DFT results

CaIrSn [P4/nmm] by DFT (PBEsol) → density of states within about 0.2 eV of the Fermi energy 0.491 states/eV per atom, G_Hill 36.26 GPa, Young's modulus E in the Hill approximation 93.25 GPa, second-order elastic constant C11 147.0 GPa, second-order elastic constant C12 50.59 GPa, second-order elastic constant C13 39.36 GPa